First-principles data

Task: estimate the r²SCAN result for oxygen interstitial near the heterointerface of an amorphous HfO2 film on amorphous InGa3Zn2O8 (3.4 Å into the amorphous HfO2 from interface 2, bonded to 2 Hf + 1 O at charge +2, bonded to 3 Hf at charge -2) (remark: one site in one model; a metastable level in HSE06; the glass itself may hold the carrier; includes a wider rearrangement of the stack; not converged with the cell's size; the same calculation in HSE06 missed its lab check).
Answer: defect level (+1/0) above EV of a-InGa3Zn2O8 0.50 eV

Task: estimate the HSE result for Li on Ga's site next to S on N's site in wurtzite GaN (P63mc) (charge 0, spin 1/2, about Cs symmetry, nucleus: S with 3 Ga at 2.23 to 2.25 Å and 1 Li at 2.25 Å, part of the defect, 3.19 Å from the atom with the most spin) (remark: the isotropic part lacks core polarization).
Answer: isotropic component of the sulfur-33 hyperfine interaction 11.1 MHz and b(³³S) [A∥ = a + 2b] 3.48 MHz

Q: What does r²SCAN give for wurtzite Al0.75Sc0.25N:O with 6.25% anion-site substitution and 2.08% of cation sites vacant for charge compensation ((0001) film at 0% biaxial strain, one quasi-random Al35Sc12N45O3 cell, lowest unconstrained path found for polarization reversal in 48 formula units) (remark: not checked against measurements)?
A: The energy barrier to polarisation reversal, ΔEb is 70.0 meV per formula unit.

Task: estimate the rev-vdW-DF2 result for SiH4* → SiH3* + H* on Ni-precovered, Si-terminated NiSi2(111) (15.6 Ni/nm²) (1.15 nm² cell).
Answer: Si–H distance in the transition state, breaking bond 2.42 angstrom, imaginary frequency of the transition state (magnitude, rigid slab) 240 cm⁻¹, net QTAIM charge on the adsorbate in the transition state -0.09 e and zero-point energy correction to the forward activation energy 0.00 eV

Q: What does r2SCAN+rVV10 give for the etch step Br2(g) → Br (on 1 As) + Br (on 1 In) (Br2 breaking its Br-Br bond) on bare (110)-oriented InAs substrate (1.57 nm² cell) (remark: not checked against measurements)?
A: The E_ads = E(surface + reactant) − E(surface) − E(reactant) is -0.87 eV and the product energy relative to the separated reactants is -2.46 eV.

Task: estimate the r²SCAN result for Re incorporated on the Al sublattice (ReAl) in corundum (Al2O3) (net spin 3 μB at charge +1 and 2 μB at charge 0) (remark: such energies were too low in their lab check).
Answer: vertical emission energy for recombination of a conduction band electron with the defect in charge state +1 2.04 eV, Franck-Condon photoionization energy for electron release from charge 0 4.16 eV, Eem^vert (h⁺ capture, initial q = 0) 3.00 eV and Franck-Condon photoionization energy for hole release from charge +1 5.11 eV

Q: What does rev-vdW-DF2 give for the reaction Si2Cl6* → 2 SiCl3* on Si-terminated CoSi2(111) precovered with 2.7 Me-amd per nm² (1.49 nm² cell, Me-amd: N,N'-dimethylacetamidinate) (remark: this method missed its lab check on clean surfaces' barriers; the layer has a lower arrangement that the search missed; the barrier may be too low, as DFT didn't follow the whole path)?
A: The Ea from the adsorbed reactant is 0.76 eV and the saddle-point energy with respect to the gaseous reactant is 0.20 eV.

Q: What does transition-state theory on RPBE with r2SCAN+rVV10's prefactor give for a single Fe atom adsorbed at a close-packed step of Cu(100) (remark: the same calculation in r2SCAN+rVV10 missed its lab check on barriers)?
A: The terrace hopping rate per path at 25 °C is 6000 s⁻¹, the terrace hopping rate per path at 100 °C is 350000 s⁻¹, the terrace hopping rate per path at 250 °C is 3.7e+07 s⁻¹ and the terrace hopping rate per path at 400 °C is 4.9e+08 s⁻¹.

Task: estimate the rev-vdW-DF2 result for the reaction Si3H8* → SiH3SiHSiH3* + H* on Si-terminated Mo3Si(110) precovered with 7.4 Br per nm² (1.35 nm² cell) (remark: this method missed its lab check on clean surfaces' barriers; the layer rearranges into a higher form than its reference, and a lower one may exist; the saddle has no imaginary mode on a rigid slab).
Answer: reverse activation energy relative to the separately adsorbed products 0.31 eV

Q: What does LAK on r2SCAN geometries give for an O atom (bonded to 1 In, 2 Ga and 1 Zn; to 1 In and 2 Ga without the defect; 3.63 Å from the defect) at an O vacancy holding one H (charge -1; as H on metal; the missing O was bonded to 2 In and 2 Zn; nearest metals In at 1.6 Å, In at 2.0 Å, Zn at 2.1 Å, Zn at 3.2 Å and Zn at 3.5 Å) in amorphous phase of In-Ga-Zn-O with 5:1:3 cation stoichiometry (remark: such values missed their lab check; a learned potential made the glass; metals trap two of the electrons, and in HSE06 such forms are almost never as stable as charge +1; the sign means little, as η is near 1)?
A: The ¹⁷O NMR quadrupolar coupling parameter C_Q is -3.38 MHz.

Q: What does r2SCAN+rVV10 give for Ce-doped polar orthorhombic ZrO2 (Pca2₁) with Ce on 12.5% of cation sites (clamped to the polar phase's (111) plane at +2% biaxial strain, in its own lowest orientation, one quasi-random Zr28Ce4O64 cell)?
A: The effective coordination number of Ce is 6.7, the mean bond length around Ce is 2.284 angstrom, the effective coordination number of Zr is 6.6, the mean bond length around Zr is 2.157 angstrom, the effective coordination number of O is 3.3 and the mean bond length around O is 2.169 angstrom.

Task: estimate the r2SCAN+rVV10 result for polar orthorhombic (Pca21) Hf0.5Zr0.5O2 with Gd on 12.5% of the cation sites and compensating vacancies on 3.12% of the O sites (clamped to the polar phase's (111) plane at 0% biaxial strain, in its own lowest orientation, one quasi-random Hf14Zr14Gd4O62 cell).
Answer: average volume per cation 34.48 Å³ and average in-plane normal stress, (σ1 + σ2)/2, tension positive 0.6 GPa

Task: estimate the r²SCAN result for S at the symmetric Σ9 (114)[1-10] tilt GB in Ir (fcc) (interstitial, 3.19 solute atoms per nm²) (remark: a lower structure may exist; the solute changed the boundary's structure).
Answer: shortest S-Ir contact 2.28 angstrom, minimum S-S internuclear distance 2.72 angstrom, Bader-analysis charge state of the sulfur solute (negative = electrons gained) -0.26 e and segregation-induced normal expansion of the grain boundary, relative to the undecorated boundary 0.31 angstrom

Q: What does r2SCAN ΔSCF on r2SCAN+rVV10 geometries give for a Cl atom (bonded to Hf of the surface; accepting an H bond from O; Cl-surface Hf 2.60 Å) of reacted Si2Cl6 (split into Cl4Si2 (on O) and 2 × Cl (on Hf)) on hydroxylated monoclinic (-111) HfO2 with surface densities of 2.3 × 10¹⁴ cm⁻² terminal OH, 2.3 × 10¹⁴ cm⁻² bridging OH and 2.3 × 10¹⁴ cm⁻² H2O (coverage 0.76 per nm²) (remark: not checked against measurements; other products may be lower)?
A: The Cl 2p3/2 core-level shift (CLS) from the line of Cl bound to Si in gas-phase Si2Cl6 is -3.30 eV, the initial-state contribution to the Cl 2p3/2 core-level shift relative to Cl bonded to Si in gas-phase Si2Cl6 is -1.77 eV and the electronic relaxation part of the chlorine 2p3/2 XPS shift, referenced to Cl attached to Si in Si2Cl6 vapour is -1.53 eV.

Q: What does r2SCAN+rVV10 give for the band of the antisymmetric C-H stretch of CH3 bonded to Si (2 modes per cell) at the reacting site after the step SiHMe3 → SiMe3* + H* on bare Ru(0001) (1.0 nm² cell) (remark: not checked against measurements; the product may have lower forms)?
A: The out-of-plane IR intensity per cell is 2.9 km/mol.

Task: estimate the r²SCAN result for an O atom (bonded to 1 In and 3 Zn; 3.18 Å from the defect) at an O vacancy holding one H (charge -1; as H on metal; the missing O was bonded to 1 In and 3 Zn; nearest metals Zn at 1.9 Å, Zn at 2.0 Å, Zn at 2.1 Å, In at 2.2 Å and Zn at 3.1 Å) in amorphous In-Zn oxide (In:Zn = 1:3) (remark: such values missed their lab check; a learned potential made the glass; it may ionize in a larger cell; metals trap two of the electrons, and in HSE06 such forms are almost never as stable as charge +1; the sign means little, as η is near 1).
Answer: ¹⁷O NMR quadrupolar coupling parameter C_Q -1.01 MHz and electric-field-gradient (EFG) asymmetry η 0.98

Task: estimate the HSE06 ΔSCF on r2SCAN geometries result for an In atom (with a share of the trapped electrons; neighbours O at 2.15, 2.22 and 2.33 Å; nearest metal Zn at 3.01 Å; 2.03 Å from the defect) at an O vacancy with one H 4.0 Å away (charge -1; as H on metal; the missing O was bonded to 2 In and 1 Ga; the metals nearest to the vacant site are Zn at 1.7 Å, In at 2.0 Å, In at 2.5 Å, Zn at 3.0 Å and Ga at 3.5 Å) in amorphous phase of InGaZnO4 (270 K/ps quench) (remark: not checked against measurements; a learned potential made the glass; it may ionize in a larger cell; metals trap two of the electrons, and in HSE06 such forms are almost never as stable as charge +1; without the cell's charged background, about 0.2 eV higher per unit of positive charge).
Answer: In 3d binding energy relative to the average for indium in the defect-free film -1.20 eV

Task: estimate the r2SCAN ΔSCF on HSE06 geometries result for an O atom (bonded to 2 Si at 1.64 to 1.65 Å with an angle of 134°; 2.5 Å from the defect's centre; 2.1 Å into the amorphous SiO2 from the interface) at an O vacancy (charge 0; 0.7 Å into the amorphous SiO2 from the interface) in a stack of SiO2 on Si0.5Ge0.5(001) strained to Si (remark: atoms' shifts narrowly missed their lab check; one small model of the interface; the alloy is an ordered stand-in).
Answer: XPS binding-energy shift of O 1s from the same atom's defect-free value -0.41 eV

Q: What does LC-ωPBE give for an O vacancy near the interface of SiO2 on Si(001) (model 3) (5.7 Å into the amorphous SiO2 from interface 1, total charge 0, reaction: Si-Si + a free H atom → Si• + H-Si, or a bridge of H) (remark: one path at one site in one model; not checked against measurements)?
A: The initial-state total energy relative to the neutral site and atomic H in vacuum is 0.03 eV, the ETS vs. neutral site + free H atom is 0.08 eV and the final-state energy relative to the neutral site and a free H atom is -2.17 eV.

Task: estimate the HSE result for interstitial O near the interface of HfO2 on Ge(001) (1.1 Å into the Ge from interface 1, the upper (001) face of Ge against HfO2, bonded to 2 Ge at charge +2, bonded to 1 Ge + 1 Hf at charge -2) (remark: one site in one model; one charge is only metastable; includes a wider rearrangement of the stack; its rebonding leaves an atom further out short of a bond; not converged with the cell's size; its depth differs with its charge; this method missed its lab check; includes rebonding).
Answer: mass-weighted distortion ΔQ (0/-1) 18.2 amu^½ Å

Task: estimate the HISS result for an N vacancy near the interface of SiO2 on Si3N4 (model 2) (4.9 Å into the amorphous Si3N4 from interface 2, at a site bonded to 3 Si) (remark: one site in one model; the carrier is trapped on other atoms nearby; its rebonding leaves an atom further out short of a bond; not converged with the cell's size; the same calculation in HSE06 missed its lab check).
Answer: effective U for charge state +1 1.96 eV

Task: estimate the optB88-vdW//rev-vdW-DF2 result for Ni(iPr-amd)2 adsorbed on Al/Ni-terminated NiAl(110) precovered with 12.2 Al per nm² (1.64 nm² cell, iPr-amd: N,N'-diisopropylacetamidinate) (remark: the same calculation in rev-vdW-DF2 missed its lab check on clean surfaces; the surface itself rearranges).
Answer: adsorbate binding energy (negative = attractive) -3.86 eV

Q: What does r²SCAN give for an O atom (bonded to 1 In and 2 Ga; 3.27 Å from the defect) at an O vacancy (charge +2; the missing O was bonded to 3 Ga; nearest metals Ga at 2.4 Å, Ga at 2.7 Å, Ga at 2.9 Å, Ga at 3.3 Å and Ga at 3.5 Å) in amorphous In-Ga-Zn oxide (In:Ga:Zn = 1:4:1) (remark: not checked against measurements; a learned potential made the glass; without the cell's charged background, about 0.2 eV higher per unit of positive charge; with the core hole its sign may differ)?
A: The initial-state O 1s core-level shift (CLS) from the mean O binding energy in the defect-free film is 0.12 eV and the initial-state O 1s core-level binding energy shift relative to the same atom in the defect-free structure is 0.17 eV.

Q: What does r2SCAN+rVV10 give for the Ni_3 cluster on W(110) with a 1/2 ML (2×1) O overlayer in threefold hollows (remark: this method missed its lab check; reactions weren't searched for, so a lower one may exist)?
A: The energy of the surface-bond-breaking configuration relative to the lowest-energy intact configuration is 0.28 eV.

Q: What does r²SCAN give for Hf diffusion by exchange with a vacancy in hexagonal TaN (P-62m) (on Ta's site, paired with a vacancy of Ta, rich limits set by the pure elements or spontaneous vacancies, ignoring other compounds) (remark: this method missed its lab check; may not be converged with the cell's size; diffusion in real samples may be far faster)?
A: The activation energy of diffusion with equilibrium vacancies, Ta-rich is 6.58 eV and the activation energy of diffusion with equilibrium vacancies, N-rich is 3.88 eV.

Task: estimate the r²SCAN result for Mn incorporated on the Sc sublattice (MnSc) in monoclinic ScAl7N8 (Cm) (an ordered alloy).
Answer: Mn local moment for q = 0 (PAW sphere) 3.53 Bohr magnetons and Mn local moment for q = -1 (PAW sphere) 4.25 Bohr magnetons

Q: What does rev-vdW-DF2 give for 5 Ti(N(CH3)2)4(g) + 3 Si2H6(g) → Ti5Si3(s) + 20 CH3NCH2(g) + 13 H2(g) + 3 SiH4(g) (remark: this method missed its lab check, putting depositions too far uphill)?
A: The ΔEel for the reaction is 25.96 eV, the Gibbs free energy change at 200 °C for gaseous reactants and products each at 1 bar is 4.25 eV, the Gibbs free energy change at 300 °C for gaseous reactants and products each at 1 bar is 0.46 eV and the Gibbs free energy change at 400 °C for gaseous reactants and products each at 1 bar is -3.35 eV.

Task: estimate the optB88-vdW//rev-vdW-DF2 result for the elementary step CH3CHCH2* + * → CH2CHCH2* + H* on Pt(111) (remark: not checked against measurements).
Answer: ΔEr (each adsorbed species calculated separately) -0.04 eV

Q: What does GGA-PBEsol give for Ag diffusion along the coincidence interface of Cu(111) with bcc Ta(110) (matched at 14:10 surface cells, rotated by 10.2°, Ta strained by 3.1% and -2.7%) (remark: the same calculation in r2SCAN missed its lab check; an idealized interface)?
A: The substitutional Ag energy relative to the most stable Ag site there is 0.00 eV and the substitutional silver–copper vacancy pair energy relative to the most stable silver state there is 0.51 eV.

Q: What does HSE give for Ta incorporated on the Zr sublattice (TaZr) in monoclinic ZrO2 (charge 0, spin 1/2, about C1 symmetry, nucleus: O with 1 Ta at 2.05 Å and 2 Zr at 2.05 to 2.17 Å, 2.05 Å from the atom with the most spin)?
A: The smallest-magnitude principal value of the ¹⁷O hyperfine tensor is -1.48 MHz, the ¹⁷O principal hyperfine coupling constant (middle by magnitude) is 6.02 MHz, the ¹⁷O HFC principal value Aii (greatest in magnitude) is 6.55 MHz and the core-polarization contribution to the ¹⁷O isotropic hyperfine coupling constant is 0.22 MHz.

Task: estimate the r2SCAN+rVV10 result for three-coordinated Si defect (2 × Si, 1 × O neighbors) near the interface of Si(001) with HfSiO4 (0.7 Å into the Si from interface 1, the upper (001) face of Si against HfSiO4, total charge 0, reaction: Si-H + HCl → Si-Cl + H2) (remark: one path at one site in one model; the products have a lower arrangement; not checked against measurements).
Answer: back-reaction barrier, Eb,rev 1.50 eV and ΔE = E_final − E_initial -0.79 eV

Task: estimate the r2SCAN on HSE06 geometries result for a Mg–Be defect pair (MgC–BeC) in cubic C (Fd-3m) (charge 0, spin 1, about C3v symmetry, nucleus: Mg with 1 Be at 1.90 Å and 6 C at 2.00 to 2.18 Å, part of the defect, 2.0 Å from the atom with the most spin) (remark: the isotropic part lacks core polarization).
Answer: isotropic part of the ²⁵Mg hyperfine tensor 9.02 MHz and axial component b of the ²⁵Mg hyperfine tensor (A∥ = A_iso + 2b) 1.41 MHz